formula & case & functional & remark & result \\
\hline
CH3CHCH2NCH3 on Al/Cu-terminated θ-CuAl2(101) & - & rev-vdW-DF2 & the surface itself rearranges & q_Bader(ads) -1.35 e; adsorbate-induced work function change, one adsorbate per 1.41 nm² -0.39 eV; largest harmonic frequency of the adsorbed species 2987 1/cm \\
Rh(C2H4)2(acac) adsorbed on Rh(211) precovered with 5.6 Al per nm² & 1.78 nm² cell, acac: acetylacetonate & rev-vdW-DF2 & it may split as it lands & q_Bader(ads) -0.89 e; adsorption-induced work function change -0.76 eV; largest harmonic frequency of the adsorbed species 3115 1/cm \\
H atom on the mixed Ni/Si-terminated NiSi(111) surface bearing 8.6 CO/nm² & in-plane cell area 1.16 nm² & rev-vdW-DF2 & the surface itself rearranges & q_Bader(ads) -0.63 e; adsorption-induced work function change 0.06 eV; largest harmonic frequency of the adsorbed species 2043 1/cm \\
CHCCCC on Al/Ru-terminated RuAl(110) & - & rev-vdW-DF2 & - & q_Bader(ads) -2.30 e; adsorbate-induced work function change, one adsorbate per 1.01 nm² -0.01 eV; largest harmonic frequency of the adsorbed species 3035 1/cm \\
CF2 on the (101) surface of α-cristobalite SiO2 carrying 4.9 Si–H groups per nm² & associative (non-dissociative) adsorption at 0.61 nm⁻² & r2SCAN+rVV10 & at best metastable, as a reacted form is lower in r2SCAN+rVV10 & total Bader charge summed over the adsorbate atoms, net of nuclear charge 0.00 e; ΔE_vac on adsorption -0.08 eV \\
atomic H adsorbed on Al-terminated Al3Ta(110) precovered with 5.7 I per nm² & 1.4 nm² cell & rev-vdW-DF2 & - & q_Bader(ads) -0.59 e; adsorption-induced work function change 0.05 eV; largest harmonic frequency of the adsorbed species 1642 1/cm \\
CH2CHCH2-precovered (6.3 nm⁻²), Si-terminated CoSi2(111) with adsorbed SiH3CH3 & in-plane cell area 1.12 nm² & rev-vdW-DF2 & the surface itself rearranges; the search may have missed a lower arrangement of the layer & q_Bader(ads) 0.00 e; adsorption-induced work function change 0.01 eV; largest harmonic frequency of the adsorbed species 3027 1/cm \\
HI adsorbed on Al/Rh-terminated RhAl(110) precovered with 4.9 I per nm² & 1.01 nm² cell & rev-vdW-DF2 & an adsorbed state may be short-lived & q_Bader(ads) -0.04 e; adsorption-induced work function change 0.03 eV; largest harmonic frequency of the adsorbed species 1994 1/cm \\